Simulation summary

compound	space group	case	functional	Mg-O bond length (most elongated bond of this type) under a tensile strain of 12.5% [angstrom]	Mg-O bond length (most elongated bond of this type) under a tensile strain of 15% [angstrom]
MgO	Fm3̄m	tensile loading in the [110] direction, uniaxial stress state	r²SCAN	2.237	2.267